Simulation summary

Task: estimate the r²SCAN result for CaPd5Bi2 in Immm.
Answer: width of the energy range where the principal components of Re ε differ in sign 0.00 eV and average interband ε₂ between 800 and 2500 nm 39

Q: What does r²SCAN give for Hf3SnCN in P-3m1?
A: The width of the energy range where the principal components of Re ε differ in sign is 0.00 eV and the average interband ε₂ between 800 and 2500 nm is 38.

Q: What does r2SCAN+rVV10 give for Sn6P2TeSe3 in C2/m?
A: The width of the energy range where the principal components of Re ε differ in sign is 0.00 eV and the average interband ε₂ between 800 and 2500 nm is 8.8.

Q: What does r²SCAN give for YPtCuSi2 in P4/nmm, #129?
A: The width of the energy range where the principal components of Re ε differ in sign is 0.00 eV and the average interband ε₂ between 800 and 2500 nm is 23.

Q: What does r²SCAN give for Zr3Pd2Zn9 in Immm, #71?
A: The width of the energy range where the principal components of Re ε differ in sign is 0.00 eV and the average interband ε₂ between 800 and 2500 nm is 50.

Q: What does r²SCAN give for YPt3Ga2 in P6/mmm, #191?
A: The width of the energy range where the principal components of Re ε differ in sign is 0.00 eV and the average interband ε₂ between 800 and 2500 nm is 25.

Task: estimate the r²SCAN result for ScRu2Al2 in P4/mbm.
Answer: width of the energy range where the principal components of Re ε differ in sign 0.00 eV and average interband ε₂ between 800 and 2500 nm 36

Task: estimate the r²SCAN result for Sc3NbRh4 in P4/mmm, #123.
Answer: width of the energy range where the principal components of Re ε differ in sign 0.00 eV and average interband ε₂ between 800 and 2500 nm 43